| crystal | space group | case | theory | remark | defect formation enthalpy ΔH$_{f}$ [eV] |
|---|---|---|---|---|---|
| ZrRh$_{6}$Ge$_{4}$ (zirconium rhodium germanide) | P-6m2 | neutral rhodium on the germanium site ($\mathrm{Rh_{Ge}}$) (9-fold site), 33-atom cell, from the pure elements | vdW-DF2 | doubtful: it includes the strain energy of another functional's geometry | 3.4 |
| VNbMo2O10 | P4mm | neutral O vacancy (next to 1 Nb), 28-atom cell, from the pure elements | DFT-PBEsol | doubtful | 5.1 |
| Rh-Pt-Al compound RhPtAl$_{2}$ | Cmmm | neutral aluminum on the platinum site ($\mathrm{Al_{Pt}}$), 32-atom cell, from the pure elements | LAK | doubtful: it includes the strain energy of another functional's geometry | 2.0 |
| W-Pt-In compound WPt$_{9}$In$_{2}$ | P4/mmm | neutral platinum vacancy defect ($\mathrm{Vac_{Pt}}$) (site 2 of 4), 24-atom cell, from the pure elements | r²SCAN+SOC | doubtful: it includes the strain energy of another functional's geometry | 0.7 |
| Cr-Mn-Ga compound Cr$_{3}$MnGa$_{2}$ | P4mm | neutral chromium on the manganese site ($\mathrm{Cr_{Mn}}$), 24-atom cell, from the pure elements | rMS-RPBEl | doubtful: it includes the strain energy of another functional's geometry | 0.0 |
| ordered Ga$_{0.5}$Al$_{0.5}$P$_{0.875}$As$_{0.125}$ | R3m | neutral gallium vacancy defect ($\mathrm{Vac_{Ga}}$) (site 1 of 4), 48-atom cell, from the pure elements | PET-OMat-S (machine-learned potential) | - | 4.1 |
| AsCuSe$_{2}$ | Pnma | neutral copper on the arsenic site ($\mathrm{Cu_{As}}$), 32-atom cell, from the pure elements | HSE06+D3(BJ) | doubtful: it includes the strain energy of another functional's geometry | 1.0 |
| ordered Sc$_{0.625}$In$_{0.375}$N | Pmmm | neutral indium vacancy defect ($\mathrm{Vac_{In}}$) (site 3 of 3), 32-atom cell, from the pure elements | DFT-r2SCAN | - | 5.0 |